Ti4WCo5 (#123) by r2SCAN => Fermi-level DOS projected onto Ti 3d orbitals (per eV per Ti atom) 0.78, Fermi-level DOS projected onto W 5d orbitals (per eV per W atom) 0.58, Fermi-level DOS projected onto Co 3d orbitals (per eV per Co atom) 0.19
Y12Cu5Bi (#71) by r2SCAN => Fermi-level DOS projected onto Y 4d orbitals (per eV per Y atom) 0.91, Fermi-level DOS projected onto Cu 3d orbitals (per eV per Cu atom) 0.099, Fermi-level DOS projected onto Bi 6s orbitals (per eV per Bi atom) 0.022, Fermi-level DOS projected onto Bi 6p orbitals (per eV per Bi atom) 0.11
Mn14FeCo (#123) by r2SCAN => Fermi-level DOS projected onto Mn 3d orbitals (per eV per Mn atom) 0.50, Fermi-level DOS projected onto Fe 3d orbitals (per eV per Fe atom) 0.53, Fermi-level DOS projected onto Co 3d orbitals (per eV per Co atom) 0.33
La5Ni2In4 (#55) by r2SCAN => Fermi-level DOS projected onto La 5d orbitals (per eV per La atom) 0.87, Fermi-level DOS projected onto La 4f orbitals (per eV per La atom) 0.097, Fermi-level DOS projected onto Ni 3d orbitals (per eV per Ni atom) 0.25, Fermi-level DOS projected onto In 5s orbitals (per eV per In atom) 0.028, Fermi-level DOS projected onto In 5p orbitals (per eV per In atom) 0.42
YPtAl4Ge2 (#166) by r2SCAN => Fermi-level DOS projected onto Y 4d orbitals (per eV per Y atom) 0.28, Fermi-level DOS projected onto Pt 5d orbitals (per eV per Pt atom) 0.081, Fermi-level DOS projected onto Al 3p orbitals (per eV per Al atom) 0.14, Fermi-level DOS projected onto Ge 4s orbitals (per eV per Ge atom) 0.008, Fermi-level DOS projected onto Ge 4p orbitals (per eV per Ge atom) 0.14
Sc11Mg13 (Cmmm) by r2SCAN => Fermi-level DOS projected onto Sc 3d orbitals (per eV per Sc atom) 1.27
Zr2Nb3Ge4 (#14) by r2SCAN => Fermi-level DOS projected onto Zr 4d orbitals (per eV per Zr atom) 0.45, Fermi-level DOS projected onto Nb 4d orbitals (per eV per Nb atom) 0.58, Fermi-level DOS projected onto Ge 4s orbitals (per eV per Ge atom) 0.006, Fermi-level DOS projected onto Ge 4p orbitals (per eV per Ge atom) 0.084
Ni3RuPt12 (P4/mmm) by r2SCAN => Fermi-level DOS projected onto Ni 3d orbitals (per eV per Ni atom) 1.77, Fermi-level DOS projected onto Ru 4d orbitals (per eV per Ru atom) 1.16, Fermi-level DOS projected onto Pt 5d orbitals (per eV per Pt atom) 0.96
Mg3FePd12 (P4/mmm) by r2SCAN => Fermi-level DOS projected onto Fe 3d orbitals (per eV per Fe atom) 0.86, Fermi-level DOS projected onto Pd 4d orbitals (per eV per Pd atom) 0.93
Hf2ZnN (#194) by r2SCAN => Fermi-level DOS projected onto Hf 5d orbitals (per eV per Hf atom) 0.55, Fermi-level DOS projected onto Zn 3d orbitals (per eV per Zn atom) 0.020, Fermi-level DOS projected onto N 2p orbitals (per eV per N atom) 0.072
Au5SnGe (#123) by r2SCAN => Fermi-level DOS projected onto Au 5d orbitals (per eV per Au atom) 0.10, Fermi-level DOS projected onto Sn 5s orbitals (per eV per Sn atom) 0.18, Fermi-level DOS projected onto Sn 5p orbitals (per eV per Sn atom) 0.45, Fermi-level DOS projected onto Ge 4s orbitals (per eV per Ge atom) 0.13, Fermi-level DOS projected onto Ge 4p orbitals (per eV per Ge atom) 0.37
Sr2Zn5Ge3 (#99) by r2SCAN => Fermi-level DOS projected onto Sr 4d orbitals (per eV per Sr atom) 0.28, Fermi-level DOS projected onto Zn 3d orbitals (per eV per Zn atom) 0.010, Fermi-level DOS projected onto Ge 4s orbitals (per eV per Ge atom) 0.018, Fermi-level DOS projected onto Ge 4p orbitals (per eV per Ge atom) 0.35